Calculated properties

crystal	space group	system	theory	result	experiment
MoLiCs2F6	Fm-3m	-	hybrid DFT (HSE06)	lowest zone-center optical phonon frequency (negative if imaginary) -100.3 1/cm	-
Hf4Au4InGa3	P-43m	at 3 GPa	hybrid DFT (HSE06)	lowest zone-center optical phonon frequency (negative if imaginary) 86.69 1/cm	-
Cu4Ti3	I4/mmm	uniaxial strain ε = +1% along [001]	DFT (PBEsol)	lowest zone-center optical phonon frequency (negative if imaginary) 115.7 1/cm	-
Ru3NbTaTi	P4mm	-	DFT (PBEsol)	lowest zone-center optical phonon frequency (negative if imaginary) 81.55 1/cm	-
NaKSbH	P3m1	-	vdW-DF2	lowest zone-center optical phonon frequency (negative if imaginary) 52.59 1/cm	-
In2AlP2As	Cm	at 1.5 GPa	hybrid DFT (HSE06)	lowest zone-center optical phonon frequency (negative if imaginary) 46.91 1/cm	-
SrCaLa2Au	P4/mmm	-	DFT (PBEsol)	lowest zone-center optical phonon frequency (negative if imaginary) 26.55 1/cm	-
hcp Cd	P63/mmc	-2.25% uniaxial strain along [11-20], other dimensions held	DFT (r2SCAN)	lowest zone-center optical phonon frequency (negative if imaginary) 35.38 1/cm; e-ph coupling constant 0.682; mean free path of electrons at room temperature 11.51 nm	unstrained Cd (P63/mmc): electron–phonon coupling constant = 0.4 (empirical, from tunnelling, Tc and specific heat)
AlIn2Y2N5	R-3m	-	DFT (r2SCAN)	lowest zone-center optical phonon frequency (negative if imaginary) 77.65 1/cm; mean electronic dielectric constant ε_∞ 7.791; mean long-wavelength refractive index 2.791; Δn (n_e − n_o) -0.053	-
Hf2FeCoAl8	I4/mmm	-	PET-OMat-S (machine-learned potential)	lowest zone-center optical phonon frequency (negative if imaginary) 111.7 1/cm	-
Ti5Mg	P-6m2	at 10 GPa	MACE-MPA-0 (machine-learned potential)	lowest zone-center optical phonon frequency (negative if imaginary) 59.37 1/cm	-
HgSnN2	I-42d	-	PBEsol+SOC	lowest zone-center optical phonon frequency (negative if imaginary) 54.54 1/cm	-
ordered Hf0.5Zr0.5SiAs	P4mm	-	SevenNet-l3i5 (machine-learned potential)	lowest zone-center optical phonon frequency (negative if imaginary) 87.70 1/cm	-
ε-titanium monoxide	-	(0001) plane strained biaxially by +4.5%	HSE12	lowest zone-center optical phonon frequency (negative if imaginary) 255.2 1/cm	-
ordered GaP0.25As0.25Sb0.5	R3m	at 4.5 GPa	DFT (r2SCAN)	lowest zone-center optical phonon frequency (negative if imaginary) 39.68 1/cm	-
indium suboxide	P63mc	using the Sc2O cell parameters	DFT (PBEsol)	lowest zone-center optical phonon frequency (negative if imaginary) 55.49 1/cm	-
Cu8Ir	I4/mmm	uniaxial strain ε = -1.5% along [110]	DFT (r2SCAN)	lowest zone-center optical phonon frequency (negative if imaginary) 123.1 1/cm	-
Pt2PbSrBa2O6	Cm	-	hybrid DFT (HSE06)	lowest zone-center optical phonon frequency (negative if imaginary) 23.39 1/cm	-
magnesium hexafluorostannate	R-3	-	hybrid DFT (HSE06)	lowest zone-center optical phonon frequency (negative if imaginary) 61.66 1/cm	-
NiYAs	P63/mmc	-	hybrid DFT (HSE06)	lowest zone-center optical phonon frequency (negative if imaginary) 79.08 1/cm	-
Pt2Nb	Immm	(001) plane strained biaxially by +1.6%	PET-MAD-S 1.6 (machine-learned potential)	lowest zone-center optical phonon frequency (negative if imaginary) 94.20 1/cm	-
CdPdCaBa	R3m	-	hybrid DFT (HSE06)	lowest zone-center optical phonon frequency (negative if imaginary) 57.91 1/cm	-
BaCu2Bi2	P4/nmm	-	DFT (r2SCAN)	lowest zone-center optical phonon frequency (negative if imaginary) -27.81 1/cm	-
Ra2LuBiO6	Fm-3m	-	DFT (PBEsol)	lowest zone-center optical phonon frequency (negative if imaginary) 45.84 1/cm; mean electronic dielectric constant ε_∞ 5.325; mean long-wavelength refractive index 2.308; Δn (n_e − n_o) 0.000	-
Cd2OTe	P3m1	at 1 GPa	DFT (PBEsol)	lowest zone-center optical phonon frequency (negative if imaginary) 19.62 1/cm	-
In4ZnP4S	R3m	-	DFT (r2SCAN)	lowest zone-center optical phonon frequency (negative if imaginary) 38.94 1/cm; average lattice thermal conductivity at room temperature 9.549 W/(m·K); κ_lat ⊥ c at room temperature 9.491 W/(m·K); isotropic average of the lattice thermal conductivity tensor at room temperature in the absence of isotopic disorder 9.635 W/(m·K)	-
ordered Sn0.75Ge0.25O2	P-4m2	at 10 GPa	DFT (r2SCAN)	lowest zone-center optical phonon frequency (negative if imaginary) 46.00 1/cm; mean electronic dielectric constant ε_∞ 3.649; mean long-wavelength refractive index 1.910; Δn (n_e − n_o) 0.019	-
SrPd2SiSb	I4mm	-	DFT (PBEsol)	lowest zone-center optical phonon frequency (negative if imaginary) 43.56 1/cm	-
K3FrI4	Cmmm	-	DFT (PBEsol)	lowest zone-center optical phonon frequency (negative if imaginary) 23.09 1/cm; mean electronic dielectric constant ε_∞ 2.967; mean long-wavelength refractive index 1.722	-
ordered Hg0.25Zn0.75Se0.25Te0.75	P3m1	-	DFT (r2SCAN)	lowest zone-center optical phonon frequency (negative if imaginary) 22.36 1/cm	-
AgPd2V	P4/mmm	-	hybrid DFT (HSE06)	lowest zone-center optical phonon frequency (negative if imaginary) 91.47 1/cm	-
aluminum antimonate	I-4	-	DFT (PBEsol)	lowest zone-center optical phonon frequency (negative if imaginary) 121.6 1/cm	-